Calculated properties

freestanding HfO2 membrane with (010) faces and 5 cation layers, derived from the antipolar orthorhombic Pbca polymorph, bare slab, Miller indices for a 10.0 × 5.2 × 5.0 Å cell | r²SCAN+rVV10 (remark: not checked against measurements) | effective coordination number in cation layer 1 from the surface, averaged over both faces: 5.2 | effective coordination number in cation layer 2 from the surface, averaged over both faces: 6.7 | effective coordination number in cation layer 3 from the surface, averaged over both faces: 6.9
a free-standing (001) film of 6 cation layers cut from polar orthorhombic (Pca21) ZrO2, polar axis c, with 1 × (O replaced by 2 F) on each face per 27 Å² cell, faces named by its polarization as cut | r²SCAN+rVV10 (remark: not checked against measurements; the film left that phase as it relaxed, and what it became depends on the search) | effective coordination number in cation layer 1, counted from the positively polarized surface: 6.1 | effective coordination number in cation layer 2, counted from the positively polarized surface: 6.6 | effective coordination number in cation layer 3, counted from the positively polarized surface: 6.7 | effective coordination number in cation layer 4, counted from the positively polarized surface: 6.7 | effective coordination number in cation layer 5, counted from the positively polarized surface: 6.6 | effective coordination number in cation layer 6, counted from the positively polarized surface: 6.1
m-Hf0.5Zr0.5O2 (101) slab in vacuum (P21/c, 7 cation layers), clean surfaces, Hf and Zr occupying alternate lattice planes | r²SCAN+rVV10 (remark: not checked against measurements) | effective coordination number in cation layer 1 from the surface, averaged over both faces: 4.8 | effective coordination number in cation layer 2 from the surface, averaged over both faces: 5.85 | effective coordination number in cation layer 3 from the surface, averaged over both faces: 6.7 | effective coordination number in cation layer 4 from the surface, averaged over both faces: 6.5